DFT results

r2SCAN+U run on Mn5W(PO4)6 in P1 finished: avg. Bader charge (Mn) = 1.78 e, avg. Bader charge (W) = 3.30 e, avg. Bader charge (P) = 3.89 e, avg. Bader charge (O) = -1.48 e
r2SCAN run on Mn6Rh5Pt in Cmmm finished: avg. Bader charge (Mn) = 0.86 e, avg. Bader charge (Rh) = -0.79 e, avg. Bader charge (Pt) = -1.18 e
r2SCAN run on Sc5Al2Sb in I4/mcm finished: Fermi-level density of states = 0.72 per eV per atom
r2SCAN run on NaTlOsF6 in P312 finished: net magnetic moment μ = 0.22 μ_B/atom